Calculated properties

Compound; Space group; System; Theory; Remark; Result
Mg2YNbO6; No. 9; -; PBE; doubtful; hole mass (harmonic mean over directions) 4.082 m_e
P-AuBr; -; +1.2% isotropic strain within the (001) plane; PBE+D3; -; "hole mass (harmonic mean over directions) 0.730 m_e; energy relative to the unstrained cell 1.103 meV/atom; mean in-plane stress, positive in tension 0.451 GPa"
Sc2BiSbSe4Te2; -; sheet, -2% biaxial strain in its plane; r²SCAN; -; hole mass (harmonic mean over directions) 0.416 m_e
Al2Zr2O7; No. 12; P = 12 GPa; PBEsol; -; hole mass (harmonic mean over directions) 1.568 m_e
AlB3N4; No. 38; P = 0.5 GPa; LDA; doubtful; hole mass (harmonic mean over directions) 1.319 m_e
ordered Sc0.2Ga0.4Al0.4N; No. 160; P = 10 GPa; SCAN; -; hole mass (harmonic mean over directions) 0.648 m_e
BaCl2; P-62m; -1% uniaxial strain along [11-20]; LDA; -; hole mass (harmonic mean over directions) 1.074 m_e
KBiO2; No. 166; -; r2SCAN+SOC; -; hole mass (harmonic mean over directions) 2.435 m_e
Ga2AlPAs2; No. 119; -; PBE; -; "hole mass (harmonic mean over directions) 0.157 m_e; shear modulus (Hill average) 43.38 GPa; Young's modulus (Hill average) 107.2 GPa; elastic constant C11 133.0 GPa; elastic constant C12 22.42 GPa"
clinopyroxene MgGeO3; C2/c; +2.4% uniaxial strain along [001]; PBE; -; hole mass (harmonic mean over directions) 2.088 m_e
ordered Sn0.25Ge0.25Si0.5O2; No. 44; +2% isotropic strain within the (010) plane; PBEsol; -; "hole mass (harmonic mean over directions) 1.286 m_e; energy relative to the unstrained cell 15.40 meV/atom; mean in-plane stress, positive in tension 12.67 GPa"
Si2GeO6; No. 5; +1.5% uniaxial deformation along [100]; PBE; doubtful; hole mass (harmonic mean over directions) 3.284 m_e
GaAl3In2N6; P3m1; -; PBE; -; hole mass (harmonic mean over directions) 0.667 m_e
Sc5InN6; No. 65; -1% isotropic strain within the (100) plane; AM05; doubtful: the gap is so narrow that the bands may be inverted; hole mass (harmonic mean over directions) 0.331 m_e
Ba2AlTaO6; No. 225; -; RPBE; -; "hole mass (harmonic mean over directions) 1.177 m_e; shear modulus (Hill average) 84.12 GPa; Young's modulus (Hill average) 212.0 GPa; Poisson's ratio (Hill average) 0.260; longitudinal speed of sound in a polycrystal 6.014 km/s"
Ga4AlN5; I-4m2; -0.75% biaxial strain in the (100) plane; PBE; -; "hole mass (harmonic mean over directions) 0.426 m_e; energy relative to the unstrained cell 1.664 meV/atom; mean in-plane stress, positive in tension -2.969 GPa"
InGaAl2N4; P3m1; +2% biaxial strain in the (0001) plane; PBE; -; "hole mass (harmonic mean over directions) 0.661 m_e; energy relative to the unstrained cell 10.21 meV/atom; mean in-plane stress, positive in tension 6.549 GPa"
fluorite CaF2; -; +1% biaxial (111) strain at constant perpendicular cell length; r²SCAN; -; "hole mass (harmonic mean over directions) 2.022 m_e; energy relative to the unstrained cell 1.636 meV/atom; mean in-plane stress, positive in tension 1.918 GPa"
Bi2ScAlO6; C2/m; -; SCAN; doubtful; hole mass (harmonic mean over directions) 1.550 m_e
ScTaPd2Si2; R3m; -; BLYP; -; hole mass (harmonic mean over directions) 0.974 m_e
HfTeO4; No. 65; -; RPBE; -; hole mass (harmonic mean over directions) 2.805 m_e
Ga2O3; No. 164; -; PBE; doubtful: it relaxed to a cell whose proportions differ from the given one's by over 8%; hole mass (harmonic mean over directions) 2.153 m_e
ZrSiC2; No. 186; -; PBEsol; -; hole mass (harmonic mean over directions) 0.708 m_e
ordered Sn0.25Si0.75O2; No. 65; shear strain of +2.25% between the [010] and [001] directions; PBEsol; -; "hole mass (harmonic mean over directions) 1.334 m_e; energy relative to the unstrained cell 1.725 meV/atom; shear stress 2.765 GPa"